Relaxed structures from a DFT study of the reaction SiF4(g) → SiF3* + F* (dissociative adsorption; SiF3 goes to the Si atom and F to the C atom) at an atom of a step's edge and the lower terrace's nearest (bare Si and bare C) on otherwise H-covered 4H-SiC(000-1) with bilayer steps

They can include metastable forms and reference structures, such as a clean host or a free molecule. Learned potentials proposed many of the starting structures, and made any amorphous part.

A slab (C80F4H70Si81), relaxed in r2SCAN+rVV10 with the first 96 atoms held:
235
Lattice="12.2996 0 0 0 21.3035 0 0 0 25" pbc="T T F"
H 0 0 6
H 3.075 0 6
H 6.15 0 6
H 9.225 0 6
H 1.537 2.663 6
H 4.612 2.663 6
H 7.687 2.663 6
H 10.762 2.663 6
H 0 5.326 6
H 3.075 5.326 6
H 6.15 5.326 6
H 9.225 5.326 6
H 1.537 7.989 6
H 4.612 7.989 6
H 7.687 7.989 6
H 10.762 7.989 6
H 0 10.652 6
H 3.075 10.652 6
H 6.15 10.652 6
H 9.225 10.652 6
H 1.537 13.315 6
H 4.612 13.315 6
H 7.687 13.315 6
H 10.762 13.315 6
H 0 15.978 6
H 3.075 15.978 6
H 6.15 15.978 6
H 9.225 15.978 6
H 1.537 18.641 6
H 4.612 18.641 6
H 7.687 18.641 6
H 10.762 18.641 6
Si 0 0 7.49
Si 3.075 0 7.49
Si 6.15 0 7.49
Si 9.225 0 7.49
Si 1.537 2.663 7.49
Si 4.612 2.663 7.49
Si 7.687 2.663 7.49
Si 10.762 2.663 7.49
Si 0 5.326 7.49
Si 3.075 5.326 7.49
Si 6.15 5.326 7.49
Si 9.225 5.326 7.49
Si 1.537 7.989 7.49
Si 4.612 7.989 7.49
Si 7.687 7.989 7.49
Si 10.762 7.989 7.49
Si 0 10.652 7.49
Si 3.075 10.652 7.49
Si 6.15 10.652 7.49
Si 9.225 10.652 7.49
Si 1.537 13.315 7.49
Si 4.612 13.315 7.49
Si 7.687 13.315 7.49
Si 10.762 13.315 7.49
Si 0 15.978 7.49
Si 3.075 15.978 7.49
Si 6.15 15.978 7.49
Si 9.225 15.978 7.49
Si 1.537 18.641 7.49
Si 4.612 18.641 7.49
Si 7.687 18.641 7.49
Si 10.762 18.641 7.49
C 0 1.775 8.117
C 3.075 1.775 8.117
C 6.15 1.775 8.117
C 9.225 1.775 8.117
C 1.537 4.438 8.117
C 4.612 4.438 8.117
C 7.687 4.438 8.117
C 10.762 4.438 8.117
C 0 7.101 8.117
C 3.075 7.101 8.117
C 6.15 7.101 8.117
C 9.225 7.101 8.117
C 1.537 9.764 8.117
C 4.612 9.764 8.117
C 7.687 9.764 8.117
C 10.762 9.764 8.117
C 0 12.427 8.117
C 3.075 12.427 8.117
C 6.15 12.427 8.117
C 9.225 12.427 8.117
C 1.537 15.09 8.117
C 4.612 15.09 8.117
C 7.687 15.09 8.117
C 10.762 15.09 8.117
C 0 17.753 8.117
C 3.075 17.753 8.117
C 6.15 17.753 8.117
C 9.225 17.753 8.117
C 1.537 20.416 8.117
C 4.612 20.416 8.117
C 7.687 20.416 8.117
C 10.762 20.416 8.117
Si 0.001 1.778 10.003
Si 3.075 1.764 9.986
Si 6.151 1.768 9.989
Si 9.226 1.777 10.003
Si 1.537 4.433 9.995
Si 4.612 4.418 10.015
Si 7.691 4.431 9.989
Si 10.763 4.44 10
Si 3.071 7.1 10.034
Si 6.145 7.091 10.046
Si 9.224 7.102 9.999
Si 12.297 7.105 9.997
Si 1.531 9.771 9.99
Si 4.611 9.773 9.986
Si 7.695 9.768 9.992
Si 10.763 9.764 10
Si -0.001 12.43 9.997
Si 3.075 12.428 9.998
Si 6.151 12.429 9.997
Si 9.228 12.43 9.997
Si 1.538 15.093 10.008
Si 4.613 15.093 10.008
Si 7.688 15.093 10.008
Si 10.763 15.095 10.007
Si 0.001 17.749 10.013
Si 3.075 17.748 10.013
Si 6.15 17.748 10.013
Si 9.225 17.749 10.013
Si 1.537 20.421 9.986
Si 4.613 20.42 9.986
Si 7.688 20.422 9.986
Si 10.763 20.423 9.986
C 1.538 0.885 10.588
C 4.613 0.885 10.585
C 7.688 0.886 10.588
C 10.763 0.888 10.591
C 3.069 3.526 10.559
C 6.16 3.533 10.559
C 0 3.553 10.592
C 9.226 3.552 10.59
C 1.527 6.212 10.578
C 7.694 6.202 10.577
C 10.761 6.217 10.583
C 0.001 8.878 10.63
C 3.074 8.895 10.601
C 6.15 8.888 10.622
C 9.224 8.877 10.632
C 1.536 11.542 10.627
C 4.614 11.537 10.63
C 7.69 11.542 10.626
C 10.763 11.539 10.629
C 0 14.201 10.627
C 3.076 14.198 10.629
C 6.15 14.199 10.629
C 9.226 14.201 10.627
C 0 19.537 10.566
C 3.075 19.536 10.567
C 6.151 19.536 10.567
C 9.225 19.537 10.566
C 1.538 16.869 10.663
C 4.613 16.868 10.663
C 7.688 16.869 10.663
C 10.763 16.871 10.662
C 4.599 6.204 10.794
H 3.044 3.475 11.65
H 1.547 0.885 11.689
H 4.612 0.888 11.686
H 7.68 0.885 11.689
H 10.763 0.883 11.692
H 6.188 3.499 11.65
H 0.007 3.56 11.693
H 9.218 3.559 11.691
H 1.5 6.182 11.674
H 7.719 6.164 11.672
H 10.762 6.204 11.683
H 0 19.585 11.66
H 3.075 19.585 11.66
H 6.151 19.584 11.661
H 9.225 19.585 11.66
Si 0.001 8.889 12.513
Si 3.035 8.907 12.466
Si 6.199 8.945 12.474
Si 9.233 8.888 12.515
Si 1.53 11.545 12.516
Si 4.615 11.51 12.52
Si 10.766 11.536 12.519
Si 7.701 11.553 12.514
Si -0.001 14.192 12.515
Si 3.08 14.18 12.517
Si 6.148 14.182 12.517
Si 9.23 14.194 12.515
Si 1.541 16.851 12.564
Si 4.614 16.851 12.564
Si 7.687 16.852 12.564
Si 10.764 16.861 12.563
Si 4.498 5.831 12.655
F 3.15 5.024 12.944
H 2.804 7.504 12.865
F 6.464 7.421 12.966
H 0.013 7.493 13.049
F 5.658 4.824 13.068
H 9.238 7.496 13.052
C 4.619 9.687 13.109
C 1.527 9.782 13.111
C 7.704 9.788 13.113
C 10.766 9.76 13.119
C 3.082 12.399 13.117
C 6.149 12.402 13.116
C 9.234 12.425 13.115
C 12.298 12.424 13.115
C 1.542 15.057 13.115
C 4.614 15.059 13.116
C 7.686 15.059 13.115
C 10.764 15.071 13.114
C 0.004 17.613 13.311
C 3.077 17.609 13.312
C 6.15 17.61 13.312
C 9.224 17.614 13.311
H 0.012 18.703 13.301
H 3.078 18.7 13.299
H 6.149 18.7 13.299
H 9.216 18.704 13.3
F 4.466 6.74 13.968
H 4.615 9.687 14.207
H 1.552 9.762 14.209
H 7.675 9.78 14.212
H 10.766 9.756 14.218
H 0 12.426 14.216
H 3.075 12.407 14.217
H 6.156 12.41 14.216
H 9.229 12.426 14.215
H 1.539 15.046 14.215
H 4.614 15.046 14.217
H 7.689 15.047 14.215
H 10.764 15.056 14.214
H 0.002 17.311 14.368
H 3.077 17.31 14.369
H 6.15 17.311 14.369
H 9.226 17.313 14.368

A slab (C80F4H70Si81), relaxed in r2SCAN+rVV10 with the first 96 atoms held:
235
Lattice="12.2996 0 0 0 21.3035 0 0 0 25" pbc="T T F"
H 0 0 6
H 3.075 0 6
H 6.15 0 6
H 9.225 0 6
H 1.537 2.663 6
H 4.612 2.663 6
H 7.687 2.663 6
H 10.762 2.663 6
H 0 5.326 6
H 3.075 5.326 6
H 6.15 5.326 6
H 9.225 5.326 6
H 1.537 7.989 6
H 4.612 7.989 6
H 7.687 7.989 6
H 10.762 7.989 6
H 0 10.652 6
H 3.075 10.652 6
H 6.15 10.652 6
H 9.225 10.652 6
H 1.537 13.315 6
H 4.612 13.315 6
H 7.687 13.315 6
H 10.762 13.315 6
H 0 15.978 6
H 3.075 15.978 6
H 6.15 15.978 6
H 9.225 15.978 6
H 1.537 18.641 6
H 4.612 18.641 6
H 7.687 18.641 6
H 10.762 18.641 6
Si 0 0 7.49
Si 3.075 0 7.49
Si 6.15 0 7.49
Si 9.225 0 7.49
Si 1.537 2.663 7.49
Si 4.612 2.663 7.49
Si 7.687 2.663 7.49
Si 10.762 2.663 7.49
Si 0 5.326 7.49
Si 3.075 5.326 7.49
Si 6.15 5.326 7.49
Si 9.225 5.326 7.49
Si 1.537 7.989 7.49
Si 4.612 7.989 7.49
Si 7.687 7.989 7.49
Si 10.762 7.989 7.49
Si 0 10.652 7.49
Si 3.075 10.652 7.49
Si 6.15 10.652 7.49
Si 9.225 10.652 7.49
Si 1.537 13.315 7.49
Si 4.612 13.315 7.49
Si 7.687 13.315 7.49
Si 10.762 13.315 7.49
Si 0 15.978 7.49
Si 3.075 15.978 7.49
Si 6.15 15.978 7.49
Si 9.225 15.978 7.49
Si 1.537 18.641 7.49
Si 4.612 18.641 7.49
Si 7.687 18.641 7.49
Si 10.762 18.641 7.49
C 0 1.775 8.117
C 3.075 1.775 8.117
C 6.15 1.775 8.117
C 9.225 1.775 8.117
C 1.537 4.438 8.117
C 4.612 4.438 8.117
C 7.687 4.438 8.117
C 10.762 4.438 8.117
C 0 7.101 8.117
C 3.075 7.101 8.117
C 6.15 7.101 8.117
C 9.225 7.101 8.117
C 1.537 9.764 8.117
C 4.612 9.764 8.117
C 7.687 9.764 8.117
C 10.762 9.764 8.117
C 0 12.427 8.117
C 3.075 12.427 8.117
C 6.15 12.427 8.117
C 9.225 12.427 8.117
C 1.537 15.09 8.117
C 4.612 15.09 8.117
C 7.687 15.09 8.117
C 10.762 15.09 8.117
C 0 17.753 8.117
C 3.075 17.753 8.117
C 6.15 17.753 8.117
C 9.225 17.753 8.117
C 1.537 20.416 8.117
C 4.612 20.416 8.117
C 7.687 20.416 8.117
C 10.762 20.416 8.117
Si 0 1.78 10.002
Si 3.075 1.78 10.002
Si 6.151 1.78 10.002
Si 9.225 1.78 10.002
Si 1.539 4.443 10
Si 4.615 4.441 10.018
Si 7.686 4.443 10
Si 10.763 4.441 9.998
Si -0.001 7.102 10
Si 3.068 7.11 10.013
Si 6.157 7.111 10.013
Si 9.226 7.102 9.999
Si 1.534 9.763 9.998
Si 4.607 9.765 9.992
Si 7.693 9.766 9.994
Si 10.762 9.76 9.999
Si 3.072 12.422 9.999
Si 6.149 12.42 9.999
Si 9.225 12.422 9.999
Si 12.298 12.422 9.999
Si 1.536 15.088 10.008
Si 4.612 15.087 10.008
Si 7.687 15.087 10.008
Si 10.761 15.088 10.008
Si -0.001 17.746 10.015
Si 3.074 17.746 10.014
Si 6.149 17.746 10.014
Si 9.224 17.746 10.015
Si 1.538 20.422 9.986
Si 4.612 20.422 9.986
Si 7.687 20.422 9.986
Si 10.762 20.422 9.986
C 4.615 6.23 10.472
C 1.538 0.889 10.591
C 4.613 0.888 10.59
C 7.688 0.888 10.591
C 10.762 0.889 10.591
C 0.001 3.555 10.591
C 3.074 3.554 10.597
C 6.154 3.553 10.596
C 9.225 3.556 10.591
C 1.534 6.216 10.588
C 7.691 6.219 10.587
C 10.763 6.216 10.582
C 3.071 8.882 10.628
C 6.152 8.891 10.611
C 9.224 8.873 10.631
C 12.298 8.873 10.632
C 1.535 11.533 10.631
C 4.61 11.532 10.631
C 7.688 11.532 10.632
C 10.761 11.532 10.631
C 3.074 14.193 10.629
C 6.149 14.191 10.629
C 9.224 14.192 10.629
C 12.298 14.193 10.629
C 0 19.536 10.568
C 3.075 19.536 10.568
C 6.15 19.536 10.568
C 9.225 19.536 10.568
C 1.537 16.865 10.664
C 4.612 16.864 10.664
C 7.687 16.864 10.664
C 10.761 16.865 10.664
H 1.538 0.884 11.692
H 4.613 0.881 11.691
H 7.687 0.884 11.692
H 10.762 0.884 11.692
H 0.003 3.56 11.693
H 3.06 3.552 11.697
H 6.161 3.555 11.696
H 9.225 3.559 11.692
H 1.529 6.193 11.687
H 7.684 6.205 11.688
H 10.763 6.199 11.681
H 0 19.583 11.662
H 3.075 19.583 11.662
H 6.15 19.583 11.662
H 9.225 19.583 11.662
Si 3.066 8.861 12.503
Si 6.132 8.87 12.479
Si 9.227 8.854 12.51
Si 12.296 8.863 12.512
Si 1.534 11.511 12.521
Si 4.609 11.509 12.519
Si 7.681 11.503 12.52
Si 10.76 11.51 12.521
Si 3.073 14.168 12.517
Si 6.148 14.165 12.517
Si 9.221 14.165 12.517
Si 12.298 14.168 12.517
Si 1.536 16.838 12.565
Si 4.611 16.837 12.565
Si 7.685 16.836 12.565
Si 10.76 16.836 12.565
H 3.063 7.45 12.99
H 9.242 7.452 13.031
H 12.297 7.461 13.036
C 1.533 9.729 13.121
C 4.6 9.719 13.125
C 7.68 9.705 13.124
C 10.758 9.73 13.121
C 3.072 12.391 13.118
C 6.147 12.385 13.119
C 9.219 12.386 13.119
C 12.296 12.392 13.118
C 1.536 15.044 13.115
C 4.611 15.042 13.116
C 7.684 15.041 13.116
C 10.759 15.042 13.116
C 3.074 17.594 13.314
C 6.149 17.593 13.315
C 9.223 17.593 13.315
C 12.297 17.593 13.315
H 3.075 18.684 13.302
H 6.149 18.684 13.302
H 9.222 18.683 13.302
H 12.296 18.684 13.302
F 5.255 5.098 13.575
F 2.719 5.034 13.943
H 1.537 9.73 14.221
H 4.608 9.718 14.223
H 7.672 9.71 14.222
H 10.759 9.732 14.22
H 3.072 12.4 14.219
H 6.146 12.397 14.219
H 9.221 12.396 14.22
H 12.296 12.401 14.218
H 1.536 15.033 14.216
H 4.611 15.032 14.216
H 7.685 15.031 14.217
H 10.76 15.032 14.217
H 3.074 17.293 14.371
H 6.149 17.293 14.371
H 9.223 17.293 14.371
H 12.298 17.293 14.371
Si 4.108 5.259 14.618
F 4.176 6.659 15.305
F 4.29 4.167 15.723
